Simulation summary

At the r2SCAN+D4 level, a (2 2 -1)-oriented surface of monoclinic VTe2I2 [C2/m] (remark: perhaps lowered by a distortion) shows a γ_surf of 0.13 J m⁻². According to r2SCAN+rVV10, tetragonal Ag2CuAsSe4 [I-4] has a ΔHf of -0.11 eV per atom. At the r²SCAN level, tetragonal LiGd [P4/nmm] shows a theoretical energy gap of 0.00 eV. At the r²SCAN level, orthorhombic Ti3NbIn2 [Cmmm] shows a calculated density of 7.01 g cm⁻³, a decomposition energy (negative if stable) of -9 meV per atom, a cohesive energy of the solid of 4.44 eV per atom and a DOS(EF) of 0.56 per eV per atom. At the r²SCAN level, ScIn3S6 [R3] shows a ΔHf of -1.09 eV per atom. According to r2SCAN+U, a (1 1 0)-oriented surface of orthorhombic La3VO6 [Cmc2_1] has a γ_surf of 0.79 J m⁻². According to r²SCAN, GaSnF5 [C2/c] has a ΔHf of -2.67 eV per atom. According to r²SCAN, monoclinic Ca2Ag3Ga [Cm] has a calculated density of 5.83 g cm⁻³, a decomposition energy (negative if stable) of 23 meV per atom, a cohesive energy of the solid of 2.95 eV per atom and a DOS(EF) of 0.55 per eV per atom.